Calculated properties

rock-salt tin monophosphide by GGA-PBEsol => density ρ 5.915 g/cm^3, average nearest-neighbor distance 2.759 Å, lattice parameter a 5.519 Å, average nearest-neighbor distance at the 6-coordinate P site 2.759 Å; vs lab value: density = 5.86 g/cm³ (NaCl type, high-pressure phase quenched to ambient, powder X-ray diffraction), a = 5.536 Å (NaCl type)
CuAu-ordered Ga2AsSb (P-4m2) by PET-OMat-S (machine-learned potential) => cell volume per atom 27 Å3/atom
CsPbBrCl2 (P4/mmm, #123), -2% biaxial strain in the (100) plane by GLLB-SC => directionally averaged hole effective mass (harmonic mean) 0.199 m0
MoSeTe (P-6m2, #187), +3.6% biaxial strain in the (0001) plane, other dimensions held by LDA (remark: without LO-TO splitting) => top zone-centre optical mode 319 cm-1
LaBiAl2O6 (P4/nbm, #125) by SevenNet-l3i5 (machine-learned potential) => formation enthalpy -2.7 eV per atom
w-indium nitride, -0.75% biaxial strain in the (10-10) plane by GGA-PBEsol => softest optical mode frequency at q = 0 (negative if unstable) 82.67 cm-1
HfNb2N3 (I4/mmm, #139), on the lattice of HfZr2N3 by GGA-PBE => out-of-plane (c-axis) ρλ product 208.3 10⁻¹⁶ Ω m²
Sn4S2TeSe (Pm, #6), at 3 GPa by PET-OMAD-S (machine-learned potential) => cell volume per atom 24 Å3/atom
AsNbO4 (P-4m2, #115) by SevenNet-0 (machine-learned potential) => cell volume per atom 12 Å3/atom
MgGePBi (R3m, #160) by vdW-DF-cx (remark: doubtful: it includes the strain energy of another functional's geometry) => formation enthalpy 0.0 eV per atom
Ta3Ti3C4 (P3m1) by r²SCAN => electronic DOS in a window of about ±0.2 eV centered on the Fermi energy 0.394 states/eV per atom, degree of spin polarisation around E_F 9.97 %, largest local spin magnetic moment μ_spin 0.510 μ_B
ScCu2InO4 (C2/m, #12), +1.5% uniaxial strain along [001], other dimensions held by r²SCAN => average nearest-neighbor distance 1.916 Å, distance from indium to the closest atom in its first coordination shell 2.182 Å, longest In–neighbour distance in the first coordination sphere 2.217 Å
Sn6As3I2Cl (C2/m), at 0.5 GPa by optB88-vdW => electronic DOS in a window of about ±0.4 eV centered on the Fermi energy 0.131 states/eV per atom
Co6Mn (P-3m1, #164) by GGA-PBEsol => formation enthalpy 0.0 eV per atom
cubic perovskite RbZnF3 (Pm-3m) by r2SCAN+D3(BJ) (remark: without LO-TO splitting) => top zone-centre optical mode 386 cm-1
ZnAlPS (R3m, #160) by GGA-PBEsol => directionally averaged hole effective mass (harmonic mean) 0.356 m0, arithmetic mean of the Voigt and Reuss shear moduli 40.27 GPa, isotropic Young's modulus in the Voigt–Reuss–Hill (VRH) scheme 103.7 GPa, elastic modulus C11 142.9 GPa, elastic modulus C12 53.82 GPa